DFT results

Within GGA-PBEsol, a sheet of SnPtSSe3 (Pm) (2 layers) (remark: doubtful) is found to have a mean electron effective mass of 1.11 electron masses. Within r2SCAN+D3(BJ)-ATM, Mg4Zn3O7 (C2/m) is found to have a mean electron effective mass of 0.31 electron masses. Cd2HgMgTe4 (I-4) was studied in WC, where its mean electron effective mass equals 0.06 electron masses. Within GLLB-SC, SnGeSeTe (Pmc2_1) (remark: doubtful) is found to have a mean electron effective mass of 0.20 electron masses.